HSE06 predicts that orthorhombic CuO3Sc (Pbcm) (at the lattice parameters of YCuO3) has an onset of strong absorption (10 per μm) of 2.699 eV, a reflectance at 589 nm of 23.99 %, a refractive index at 589 nm of 2.920, an extinction coefficient at 589 nm of 0.000, a refractive index at 193 nm of 2.170 and an extinction coefficient at 193 nm of 0.846.